Computed values

According to HISS, interstitial O in a non-crystalline In-Ga-Zn mixed oxide (In:Ga:Zn = 1:1:4 by moles of metal) (at a site where it rests at charge 0 as a peroxide ion, with O bonded to Zn at 2.03 Å, Zn at 2.10 Å, Zn at 2.11 Å, and O bonded to Zn at 1.96 Å, In at 2.26 Å, Fermi level at the conduction band minimum, against ½O2) (remark: a learned potential made the glass; not checked against measurements, and a related check on crystals missed; a single hole may be bound too weakly; one site in one model) has a charged-state formation energy (q = -1) of -0.09 eV.
According to DFT-r2SCAN, an intact O₂ molecule in the interstitial space of amorphous In–Ga–Zn oxide (In/Ga/Zn = 5/1/6) (at a site beside a void where it rests at charge 0 as a triplet O2 molecule, with O bonded to no metal, and O bonded to In at 2.60 Å, Fermi level at the conduction band minimum, against O2 gas) (remark: a learned potential made the glass; not checked against measurements, and a related check on crystals missed; without dispersion; one site in one model; in a larger cell the conduction band may take its electrons) has a charged-state formation energy (q = -2) of 0.37 eV.